Within HSE06 (partly with r2SCAN force constants) + T-matrix and Boltzmann transport, Bᵢ in zinc blende gallium(III) phosphide (defect charge +1, concentration 1e20 cm⁻³, carrier-phonon scattering not included) (remark: the same calculation in r2SCAN missed its lab check on dopants that give free carriers; the defect's scattering is probably a little low; from a small supercell, whose images affect the defect strongly) is found to have a suppression of the phonon thermal conductivity at 300 K of 73 % and an additional thermal resistivity at 300 K of 24 m K/kW.
In₂O₃ in the Ia-3 structure with 1.56% substitution of In by Lu (4.8×10²⁰ cm⁻³) (periodic neutral impurity centers of point group 2, first coordination shell of 6 O, pristine r2SCAN lattice vectors, non-SOC calculation) was studied in LAK on r2SCAN geometries (remark: not checked against measurements; another form is close in energy, and other methods may prefer it), where its energy shift of the top of the valence band on doping, with the cores of the host atoms lined up equals -0.005 eV, its Bloch spectral weight of the VB edge equals 98 %, its projection of the VBM state onto Lu equals 0.1 %, its conduction-band shift ΔEc relative to the undoped crystal, aligned at the host cores equals 0.040 eV, its conduction-band-edge spectral weight after doping equals 99 % and its fraction of the conduction band edge state on lutetium equals 0.5 %.
Within r2SCAN, InAlP2 (P-4m2) with Be on 6.25% of the Al sites (6.8×10²⁰ cm⁻³) (ordered alloy, periodic array of neutral dopants, at the undoped r2SCAN lattice, no spin-orbit coupling) (remark: not checked against measurements) is found to have a number of free holes per dopant atom of 1.
The etch step (*N)2SiF2 + PF3(g) → (*N)SiF3 + *N(PF2) (PF3 breaking the Si-N back bond; once the site has reacted with 1 HF; the site also has a dative bond to *NH2) on β-Si₃N₄(0001) slab capped with 6.0 NH₂/nm² and 6.0 NH/nm² (1.50 nm² slab model) was studied in transition-state theory on RPBE//r2SCAN+rVV10 (remark: r2SCAN+rVV10 missed its lab check on barriers; other bonds change too), where its common logarithm of the rate in s⁻¹ per empty site for crossing the barrier from the gas at 1 Torr and 25 °C equals -52.5, its common logarithm of the rate in s⁻¹ per empty site for crossing the barrier from the gas at 1 Torr and 250 °C equals -29.7 and its common logarithm of the rate in s⁻¹ per empty site for crossing the barrier from the gas at 1 Torr and 600 °C equals -17.3.
Within optB88-vdW//rev-vdW-DF2, the elementary step Si(CH₃)₂(N(C(CH₃)(NCH₃))(CH₃))* → Si(CH₃)(N(C(CH₃)(NCH₃))(CH₃))* + CH₃* on a Co(0001) slab (remark: the same calculation in rev-vdW-DF2 missed its lab check) is found to have an activation energy from the adsorbed reactant of 0.76 eV.
Within r2SCAN with half a core hole, an O atom (neighbours Zn at 1.95 Å (which has 4 O), Zn at 2.03 Å (5 O), Zn at 2.11 Å (4 O), In at 2.19 Å (5 O); 1.75 Å from the defect) at an O vacancy (charge +2; the missing O was bonded to 1 In and 2 Zn; nearest metals Zn at 2.2 Å, In at 2.2 Å, Zn at 2.2 Å, Zn at 2.5 Å and Zn at 2.8 Å) in amorphous oxide of In and Zn in the atomic ratio 1:3 (remark: such values missed their lab check; a learned potential made the glass) is found to have a shift in the O K-edge absorption threshold with respect to the same atom without the defect of 0.07 eV and a centre-of-gravity shift of the O K-edge absorption spectrum with respect to the same atom in the defect-free cell of -0.67 eV.
Within r2SCAN, Si on Hf's site next to W on Hf's site in HfZrO4 (Pc) (polar orthorhombic phase, Hf and Zr in alternate (001) planes, charge +2) is found to have a Bader atomic charge at a single O site (distance to defect centre: 1.3 Å) of -1.23 e, a Bader atomic charge at a single O site (distance to defect centre: 1.5 Å) of -1.13 e, a Bader atomic charge at a single O site (distance to defect centre: 2.1 Å) of -1.48 e, a net Bader charge of one oxygen atom located 2.5 Å from the center of the defect, for the lower-valued of 2 kinds of site there of -1.51 e, a q_Bader(O) for one atom 2.5 Å from the defect center (higher of 2 distinct values at this distance) of -1.25 e and a net Bader charge of one oxygen atom located 2.9 Å from the center of the defect, for the lower-valued of 2 kinds of site there of -1.50 e.
Within r2SCAN on r2SCAN+rVV10 geometries, a surface O atom (bonded to H and 2 Zr, and to Co of the adsorbate; donating an H bond to O; 0.3 Å below the adsorbate-free surface's top heavy atom) beside reacted dicobalt hexacarbonyl tert-butylacetylene (rearranged) on hydroxylated monoclinic ZrO₂ (1̄11) facet with 4.5 μ-OH groups per nm² (surface coverage 0.75 nm⁻²) (remark: other products may be lower) is found to have a Q_Bader of O (ground state) of -1.30 e and a net Bader charge of the core-ionized oxygen atom, core-hole charge included of -0.87 e.